First-principles data

| Crystal | Case | Theory | Remark | Result |
|---|---|---|---|---|
| bare Ru(0001) slab | reaction Hf(MeCp)2Me2 → C14H19Hf* + H* (by C-H scission; Hf(MeCp)2Me2 = dimethylbis(methylcyclopentadienyl)hafnium), 1.57 nm² cell | r2SCAN+rVV10 | not checked against measurements | reaction energy to the adsorbed products relative to the separated reactants (annealed surface) -3.35 eV |
| O-covered TiN(111) (1 ML O in the sites the next N layer would occupy), 1/3 of the O carrying H | reaction O-H* + CoCp(CO)2 → O-Co(CO)2* + CpH (CoCp(CO)2 = dicarbonyl(cyclopentadienyl)cobalt), 0.93 nm² cell, gas at 10 Pa | transition-state theory on optB88-vdW//r2SCAN+rVV10 | r2SCAN+rVV10 missed its lab check on sticking probabilities; a structure isn't fully relaxed; an approximate top, which may be no true saddle; its electronic state is in doubt; the path was followed in a higher electronic state | log10 of the net rate per site in s⁻¹ at 150 °C, ignoring competing reactions -3.7; log10 of the net rate per site in s⁻¹ at 250 °C, ignoring competing reactions -2.0; log10 of the net rate per site in s⁻¹ at 350 °C, ignoring competing reactions -0.9; log10 of the net rate per site in s⁻¹ at 450 °C, ignoring competing reactions -0.2 |
| amorphous Al2O3 with 7.2 OH per nm² | reaction [C6H5O3P]H* + MoCl5 → [C6H5O3P]MoCl4* + HCl at a full inhibitor layer of phenylphosphonic acid (bound by PhPO3H2 + OH* → PC6H6O3* + H2O; 3.6 per nm²), 1.11 nm² cell | HSE06-D3(BJ)//r2SCAN+rVV10 | not checked against measurements; a chelated product may be lower; one patch of a glass that a learned potential made; the slab has a lower form | ΔE, separated reactants → separated products 0.39 eV |
| bare W(110) | MoF6 adsorbed on a full inhibitor layer of butanal (bound by butanal → C4H7O* + ½ H2; 4.0 per nm²), less one molecule per cell,, 1.48 nm² cell | transition-state theory on rev-vdW-DF2//r2SCAN+rVV10 | not checked against measurements; with estimated vibrations | E<sub>a</sub>(molecular desorption, 400 °C) in the Arrhenius rate law 2.44 eV; decadic logarithm of the molecular desorption rate constant in s⁻¹ at 250 °C -7.0; decadic logarithm of the molecular desorption rate constant in s⁻¹ at 400 °C -1.7; decadic logarithm of the molecular desorption rate constant in s⁻¹ at 550 °C 1.6 |